Simulation summary

crystal, space group, system, functional, result
In6AlSb7, R3, -, HISS, computed E_gap 1.0 eV
YAuSnS₃, Cmcm, "+1.5% (001) biaxial strain, out-of-plane dimension fixed", WC, computed lowest direct bandgap 1.019 eV
ordered In₀.₅Al₀.₅Ni, P4/mmm, -, DFT-HSE06, average DOS within approximately ±0.2 eV of the Fermi level 0.313 states/eV per atom; Fermi velocity averaged over the Fermi surface 8.665 10⁵ m/s
Zr₅WZn₂, I4/mmm, -1% biaxial strain parallel to (110), DFT-r2SCAN, ε_zz (z normal to the (110) plane) 1.838 %